Simulation summary

GeNH (P-43m) by r2SCAN+D4 -> density 3.40 g/cm³, decomposition energy (negative if stable) 216 meV atom⁻¹
ThOs<sub>2</sub>SiC (Cmcm) by r2SCAN -> density 13.59 g/cm³, decomposition energy (negative if stable) -52 meV atom⁻¹, cohesive energy 7.48 eV atom⁻¹, D(E<sub>F</sub>) 0.34 per eV per atom
KTaMoO<sub>6</sub> (Pm) by r2SCAN -> density 5.65 g/cm³, cohesive energy 6.01 eV atom⁻¹
RbPd<sub>5</sub>TlTe<sub>2</sub> (P4/mmm) by r2SCAN -> density 8.72 g/cm³, decomposition energy (negative if stable) -28 meV atom⁻¹, cohesive energy 3.61 eV atom⁻¹, D(E<sub>F</sub>) 0.34 per eV per atom
Th<sub>2</sub>GeN<sub>2</sub>Se<sub>2</sub> (R-3m) by r2SCAN -> density 8.13 g/cm³, decomposition energy (negative if stable) 67 meV atom⁻¹, cohesive energy 5.93 eV atom⁻¹
Y<sub>2</sub>H<sub>3</sub> (P4<sub>2</sub>/mcm) by r2SCAN -> density 4.22 g/cm³, decomposition energy (negative if stable) 33 meV atom⁻¹, cohesive energy 3.74 eV atom⁻¹, D(E<sub>F</sub>) 0.31 per eV per atom
ZnF<sub>3</sub> (R-3c) by r2SCAN -> density 4.26 g/cm³, decomposition energy (negative if stable) 100 meV atom⁻¹, D(E<sub>F</sub>) 0.27 per eV per atom
rubidium tin tribromide (RbSnBr<sub>3</sub>) (Pmc2<sub>1</sub>) by r2SCAN+rVV10 -> density 4.00 g/cm³, decomposition energy (negative if stable) 38 meV atom⁻¹, cohesive energy 3.05 eV atom⁻¹
Sr<sub>2</sub>(C<sub>2</sub>HO<sub>4</sub>)<sub>2</sub>(C<sub>2</sub>O<sub>4</sub>)·2H<sub>2</sub>O (P2<sub>1</sub>/c) by r2SCAN -> density 2.59 g/cm³, decomposition energy (negative if stable) 54 meV atom⁻¹, cohesive energy 5.21 eV atom⁻¹
TmAg₂AsS₄ (Cm, no. 8) by r2SCAN+rVV10 -> density 6.06 g/cm³
FePSe (P2<sub>1</sub>/c) by r2SCAN -> density 6.31 g/cm³, cohesive energy 3.91 eV atom⁻¹ [experiment: density = 6.2 g/cm³ (arsenopyrite type, 298 K, X-ray density)]
Pt2B (P-3m1) by PBE -> density 16.56 g/cm³, decomposition energy (negative if stable) 95 meV atom⁻¹, cohesive energy 5.94 eV atom⁻¹, D(E<sub>F</sub>) 0.32 per eV per atom